According to HSE06 fit to orders, orthorhombic Sr2RhO5 (space group Pnma) (transition: Néel) (remark: from a doubtful fit) has a Curie-Weiss temperature by the fit to orders in HSE06 of 41 K.

At the HSE06 fit to orders level, rhombohedral CoFe2In3AlO10 (space group R3m) (transition: Néel) shows a Curie-Weiss temperature by the fit to orders in HSE06 of -929 K.